Simulation summary

At the PBEsol on r²SCAN+rVV10 geometries level, Er-substituted SrHfO3 perovskite (2 Er replacing Hf, 1 O vacancy, 8-f.u. cell) (unstressed, most stable arrangement identified, Pm space group, pseudo-cubic notation with a ≤ b ≤ c) (remark: not checked against measurements) shows an a-axis Born effective charge averaged over the Er atoms of 2.86 e, a mean Born effective charge Z*_bb of Er of 4.22 e, a site-averaged BEC of Er along c of 4.27 e, an a-axis Born effective charge averaged over the O atoms of -2.61 e, a mean Born effective charge Z*_bb of O of -2.66 e and a site-averaged BEC of O along c of -2.66 e.